ωB97X-D3(BJ) predicts that an intermediate in the gas-phase ligand metathesis IrF6 + BH3 → IrHF5 + BH2F (quartet, whose only reacting bonds are the old Ir-F and the new B-F) has a ΔS(298 K, 1 bar) relative to separated reactants of -75.2 J/(mol K), a F–B bond length (additional bond between the reactants) of 1.56 Å, a F-B Mayer bond order (extra bond between the reactants) of 0.63, a total Hirshfeld charge of the reactant 1 fragment of -0.01 e and a net spin population (α − β) on the first reactant moiety of 2.01.